[HSE06 hybrid DFT] SrCo2Pb2 (I4/mmm): computed band gap = 0.00 eV
[HSE06 hybrid DFT] Pt3InC (Pm-3m): computed band gap = 0.00 eV
[HSE06 hybrid DFT] CdSnPSb (I2_12_12_1): computed band gap = 0.33 eV
[HSE06 hybrid DFT] YScCTe (P63mc): computed band gap = 0.00 eV
[DFT-LDA] HfTi2S6 (P-31m): computed band gap = 0.15 eV
[HSE06 hybrid DFT] InGa3AlP5 (Cm): computed band gap = 2.16 eV
[M05-2X] Na3BiS4 (I-43m), in the Na3SbS4 lattice: computed band gap = 4.44 eV
[HSE03] In4PAsSb2 (Pmm2), +0.5% (001) biaxial strain: computed band gap = 0.18 eV
[vdW-DF2] Sr3PbSe4 (P4/mmm), -1% biaxial strain in the (001) plane: computed band gap = 1.44 eV
[GW (G0W0@r2SCAN)] As4Se3Te3 (Cm): computed band gap = 0.68 eV; vs measured: As2Se1.5Te1.5 (alloy, amorphous): optical gap = 0.94 eV (optical absorption edge)
[r2SCAN meta-GGA] MgCd2Zn5O8 (P3m1): computed band gap = 0.72 eV
[HISS] BeCdGe2P4 (I-4): computed band gap = 2.10 eV